Calculated properties

LaOs$_{2}$In$_{2}$B (P4/mmm) by LAK → theoretical E$_{g}$ 0.00 eV
Bi$_{2}$AsSe$_{2}$ (C2/m) by optB88-vdW (remark: doubtful: the gap is so narrow that the bands may be crossed or inverted) → theoretical E$_{g}$ 0.02 eV
TaPtGe (P2$_{1}$/m) by HISS+SOC → theoretical E$_{g}$ 0.00 eV
RbYIn$_{2}$I$_{6}$ (R3) by HSE06 hybrid DFT → theoretical E$_{g}$ 3.29 eV
V8Co (I4/mmm) by DFT (PBEsol) → theoretical E$_{g}$ 0.00 eV
Zr4Te3SeH4I4 (R3m) by SCAN+rVV10 → theoretical E$_{g}$ 1.48 eV
Mg$_{6}$SSe$_{4}$Te (P3m1) by HSE06@PBE → theoretical E$_{g}$ 2.40 eV
RhCu4Ag4 (I4/mmm) by HISS → theoretical E$_{g}$ 0.00 eV